Simulation summary

Task: estimate the HSE06-D3(BJ)//r2SCAN+rVV10 result for the reaction Mg-O-H* + InMe3 → Mg-O-InMe2* + CH4 (next cycle's ligand exchange; following O-H* + MgCp2 → O-Mg(C5H5)* + CpH and then O-Mg(C5H5)* + H2O → O-Mg(OH)* + CpH; the grafted Mg is bonded to two O and one OH of the surface) on α-cristobalite SiO2(101) with 4.9 single silanols per nm² (1.63 nm² cell) (remark: the reference surface relaxed to a lower form; the starting fragment isn't quite the equation's).
Answer: lowest unoccupied energy level of the product slab with respect to vacuum, without any gaseous by-product -1.24 eV